Calculated properties

Within r2SCAN+rVV10, Ba5 Sb4 Sr1 [C2/m] is found to have an atomic volume of 43 Å^3/atom.
Within r2SCAN+U, Ir1 Ni1 O6 Pt1 [P-31c] is found to have an atomic volume of 11 Å^3/atom.